First-principles data

Q: What does r2SCAN meta-GGA give for MgGa2GeN4 (No. 121)?
A: The bulk modulus B0 is 181 GPa.

Task: estimate the r2SCAN meta-GGA result for NdNiB5O10 (No. 14).
Answer: bulk modulus B0 167 GPa

Q: What does r2SCAN meta-GGA give for dipotassium tungstate (K2WO4) (No. 139)?
A: The bulk modulus B0 is 92 GPa.

Task: estimate the r2SCAN meta-GGA result for Ba8Ta7WO16N8 (No. 99).
Answer: bulk modulus B0 134 GPa

Q: What does r2SCAN+rVV10 give for sodium indium tungstate (NaInW2O8) (No. 13)?
A: The bulk modulus B0 is 100 GPa.

Task: estimate the r2SCAN+rVV10 result for ZrTa2C2 (No. 166).
Answer: bulk modulus B0 256 GPa

Q: What does r2SCAN meta-GGA give for TiNb4In (No. 65)?
A: The bulk modulus B0 is 145 GPa.

Task: estimate the r2SCAN+rVV10 result for Sc6Te2Se (No. 62).
Answer: bulk modulus B0 79 GPa

Task: estimate the r2SCAN meta-GGA result for CrFe15P64 (C2).
Answer: bulk modulus B0 144 GPa

Task: estimate the r2SCAN meta-GGA result for Sc2Zr3C4 (No. 12).
Answer: bulk modulus B0 157 GPa

Q: What does r2SCAN meta-GGA give for L21 ScNi2In?
A: The bulk modulus B0 is 133 GPa.

Task: estimate the r2SCAN meta-GGA result for TlAg7(P2O7)4 (No. 1).
Answer: bulk modulus B0 91 GPa

Q: What does DFT (PBEsol) give for Sc5S6 (No. 12)?
A: The bulk modulus B0 is 89 GPa.

Task: estimate the r2SCAN meta-GGA result for Co5Al4Ge (No. 123).
Answer: bulk modulus B0 183 GPa

Q: What does r2SCAN meta-GGA give for Zr16GaSi7 (No. 97)?
A: The bulk modulus B0 is 129 GPa.

Q: What does r2SCAN meta-GGA give for La27Pt17Cu (P1)?
A: The bulk modulus B0 is 62 GPa.